First-principles data

LDA predicts that Pb3S3TeZn (Pm) (remark: doubtful) has a reciprocal of the direction-averaged inverse hole effective mass of 0.630 m_e.
r2SCAN+D3(BJ) predicts that P2SeTe2 (R-3m) has a reciprocal of the direction-averaged inverse hole effective mass of 0.219 m_e.
r2SCAN gives As2SiSr (I-42d) a reciprocal of the direction-averaged inverse hole effective mass of 0.303 m_e.
GAM predicts that LiCdAlTe3 (lithium cadmium aluminum telluride) (Cm) has a reciprocal of the direction-averaged inverse hole effective mass of 0.981 m_e, an isotropic shear modulus μ (Hill approximation) of 12.82 GPa, a polycrystalline Young's modulus (Hill) of 32.92 GPa, an isotropic Poisson ratio (VRH) of 0.284 and an aggregate compressional wave velocity V_P of 3.148 km/s.
r2SCAN predicts that NaAlSnSe4 (I-4) (remark: doubtful) has a reciprocal of the direction-averaged inverse hole effective mass of 1.680 m_e.
r2SCAN gives Ba2SnS4 (barium tin sulfide) (Ama2) a reciprocal of the direction-averaged inverse hole effective mass of 0.867 m_e and a Γ-point frequency of the computational cell's topmost phonon branch of 347.4 cm-1.
LDA+SOC gives Sc2InAlN4 (scandium indium aluminum nitride) (P3m1) a reciprocal of the direction-averaged inverse hole effective mass of 0.645 m_e, an isotropic shear modulus μ (Hill approximation) of 53.29 GPa, a polycrystalline Young's modulus (Hill) of 144.0 GPa, an elastic constant C11 of 251.2 GPa and an elastic constant C12 of 131.9 GPa.
r2SCAN predicts that Ga5PSb4 (Imm2) has a reciprocal of the direction-averaged inverse hole effective mass of 0.074 m_e.
r2SCAN+D3(BJ)-ATM predicts that Ba3GeO5 (P-43m) (remark: doubtful) has a reciprocal of the direction-averaged inverse hole effective mass of 1.070 m_e.
TPSS predicts that CsNaZnS2 (cesium sodium zinc sulfide) (I-4m2) has a reciprocal of the direction-averaged inverse hole effective mass of 1.035 m_e.
r2SCAN predicts that KLi2SbSe4 (I-42m) has a reciprocal of the direction-averaged inverse hole effective mass of 1.538 m_e.
PBEsol gives Bi4O4Se3 (Amm2) (remark: doubtful) a reciprocal of the direction-averaged inverse hole effective mass of 0.406 m_e.
PBEsol predicts that Mg2SeTe (P4/mmm) (periodic 1/1 multilayer) (remark: doubtful) has a reciprocal of the direction-averaged inverse hole effective mass of 0.314 m_e.
LDA predicts that LiYPdSi (lithium yttrium palladium silicide) (F-43m) has a reciprocal of the direction-averaged inverse hole effective mass of 0.288 m_e.
vdW-DF-C09 gives Mg5Se2Te3 (I-4m2) (remark: doubtful) a reciprocal of the direction-averaged inverse hole effective mass of 0.521 m_e.
r2SCAN gives Na3TaS4 (sodium tantalum sulfide) (I-42m) a reciprocal of the direction-averaged inverse hole effective mass of 3.631 m_e.
r2SCAN+D3(BJ) predicts that SSe3Sn2 (C2/m) has a reciprocal of the direction-averaged inverse hole effective mass of 0.404 m_e, an isotropic shear modulus μ (Hill approximation) of 20.01 GPa, a polycrystalline Young's modulus (Hill) of 49.66 GPa and an isotropic Poisson ratio (VRH) of 0.241.
TASK predicts that KOSbSr2 (P4/mmm) has a reciprocal of the direction-averaged inverse hole effective mass of 0.396 m_e.
PBEsol predicts that InGa4P5 (Imm2) has a reciprocal of the direction-averaged inverse hole effective mass of 0.219 m_e, an isotropic shear modulus μ (Hill approximation) of 47.60 GPa, a polycrystalline Young's modulus (Hill) of 119.2 GPa, an isotropic Poisson ratio (VRH) of 0.253 and a Vickers hardness H_V from an empirical formula of 7.187 GPa.
TASK gives CdMg2Se2Te (Cmc2_1) a reciprocal of the direction-averaged inverse hole effective mass of 0.702 m_e.
LDA gives AuLaOS (Cmme) a reciprocal of the direction-averaged inverse hole effective mass of 0.252 m_e.
PBEsol gives Ba4Br5Sb (Immm) a reciprocal of the direction-averaged inverse hole effective mass of 0.559 m_e, an isotropic shear modulus μ (Hill approximation) of 10.53 GPa, a polycrystalline Young's modulus (Hill) of 27.37 GPa, a Γ-point frequency of the computational cell's topmost phonon branch of 128.5 cm-1, an isotropic Poisson ratio (VRH) of 0.299 and an aggregate compressional wave velocity V_P of 2.896 km/s.
r2SCAN predicts that Br2CsI4In2Y (P1) has a reciprocal of the direction-averaged inverse hole effective mass of 0.948 m_e, a Γ-point frequency of the computational cell's topmost phonon branch of 175.6 cm-1 and a formation energy referenced to the R3 phases of CsYIn2Br6 and CsYIn2I6 of -3.678 meV atom⁻¹.
TASK predicts that InGa3Sb4 (indium gallium antimonide) (Pmm2) has a reciprocal of the direction-averaged inverse hole effective mass of 0.070 m_e.